Computed values

DFT-PBEsol run on C15 CaPd2, Cd_Pd defect, sublattice concentration 1/16 (remark: doubtful: it includes the strain energy of another functional's geometry) finished: ΔE_sub = 0.16 eV
PBE+rVV10L run on PbCdTe2 (space group R-3m, rhombohedral), Bi_Te defect, sublattice concentration 1/14 (remark: doubtful: it includes the strain energy of another functional's geometry) finished: ΔE_sub = 1.16 eV
PW91 run on BaTiO3 (space group Pm-3m, cubic), Ni_Ti defect, sublattice concentration 1/8 (remark: doubtful: it includes the strain energy of another functional's geometry) finished: ΔE_sub = 8.77 eV
PET-OMat-S (machine-learned potential) run on ordered In0.5Al0.5P0.75Sb0.25 (space group Pm, monoclinic), Ge_P defect (site 2 of 3), sublattice concentration 1/12 finished: ΔE_sub = 1.36 eV
DFT (LDA) run on Al4HfZrC5 (space group Cm, monoclinic), Cl_C defect (site 5 of 5), sublattice concentration 1/15 (remark: doubtful: it includes the strain energy of another functional's geometry) finished: ΔE_sub = -1.13 eV
DFT-r2SCAN run on CrCo2Si (space group Fm-3m), Fe substituting for Cr, 1 in 8 finished: ΔE_sub = -0.50 eV
PET-OMat-S (machine-learned potential) run on Cd2Mn3Te5 (space group Cm, monoclinic), Se_Te defect (site 4 of 5), sublattice concentration 1/15 (remark: not the ground state) finished: ΔE_sub = -0.41 eV
DFT (LDA) run on In4NPAs2 (space group P1, triclinic), Ge_N defect, sublattice concentration 1/4 (remark: doubtful: it includes the strain energy of another functional's geometry) finished: ΔE_sub = 0.36 eV
revPBE+D3(BJ) run on ordered Cd0.5Hg0.5S (space group P-4m2, tetragonal), Au_Cd defect, sublattice concentration 1/8 (remark: doubtful: it includes the strain energy of another functional's geometry) finished: ΔE_sub = 2.34 eV
DFT (LDA) run on ordered BiSbSe0.5Te2.5 (space group Cm, monoclinic), Sn_Bi defect (site 1 of 2), sublattice concentration 1/6 (remark: doubtful: it includes the strain energy of another functional's geometry) finished: ΔE_sub = 0.09 eV
r2SCAN+D3(BJ) run on InN (space group F-43m, cubic), Pb_In defect, sublattice concentration 1/16 (remark: doubtful: it includes the strain energy of another functional's geometry) finished: ΔE_sub = 1.81 eV
PET-OMat-S (machine-learned potential) run on Ti3Co4Al5 (space group Pm, monoclinic), Mg_Ti defect (site 3 of 3), sublattice concentration 1/6 finished: ΔE_sub = 1.14 eV
rev-vdW-DF2 run on β-TiCl3 (space group P63/mcm), Zr substituting for Ti, 1 in 6 finished: ΔE_sub = -0.60 eV
DFT-PBE run on ZrPtGe (space group F-43m), Lu substituting for Zr, 1 in 8 finished: ΔE_sub = 0.49 eV
PET-OMat-S (machine-learned potential) run on ordered Ge1.5Si1.5N4 (space group Pm, monoclinic), Al_Ge defect (site 3 of 3), sublattice concentration 1/6 finished: ΔE_sub = -1.56 eV
DFT-PBEsol run on ZnGa2S4, Al_Zn defect in a sheet, sublattice concentration 1/4 (remark: doubtful) finished: ΔE_sub = -0.61 eV
DFT-PBEsol run on Li4H3ZnN3 (space group Imm2, orthorhombic), Ga_Zn defect, sublattice concentration 1/4 (remark: doubtful: it includes the strain energy of another functional's geometry) finished: ΔE_sub = 1.16 eV
optB88-vdW run on rocksalt AgBr (space group Fm-3m, cubic), Te_Br defect, sublattice concentration 1/16 (remark: doubtful: it includes the strain energy of another functional's geometry) finished: ΔE_sub = 1.83 eV
r2SCAN+rVV10 run on Ni3Fe (space group I4/mmm, tetragonal), Pt_Ni defect (site 1 of 2), sublattice concentration 1/24 (remark: doubtful: it includes the strain energy of another functional's geometry) finished: ΔE_sub = -0.28 eV
r2SCAN+rVV10+SOC run on Ta2NbC3 (space group P-3m1, trigonal), W_Nb defect, sublattice concentration 1/4 (remark: doubtful: it includes the strain energy of another functional's geometry) finished: ΔE_sub = 1.91 eV
PET-OMAD-S (machine-learned potential) run on WTi3C4 (space group R-3m, rhombohedral), Ta_Ti defect (site 2 of 2), sublattice concentration 1/12 finished: ΔE_sub = 0.07 eV
PET-OMAD-S (machine-learned potential) run on Y2CuGa8 (space group Cmmm), Ge substituting for Ga (site 2 of 3), 1 in 24 finished: ΔE_sub = 0.03 eV
DFT-PBEsol run on SrZn2P2 (space group P-3m1, trigonal), Au_Zn defect, sublattice concentration 1/12 finished: ΔE_sub = 0.77 eV
DFT-PBEsol run on rocksalt BaS, P_S defect, sublattice concentration 1/16 (remark: doubtful) finished: ΔE_sub = 3.36 eV